{"formula": "hexagonal YPt2Sn", "sg": "P63/mmc, No. 194", "xc": "r2SCAN", "cell volume per atom [Å³/atom]": 20}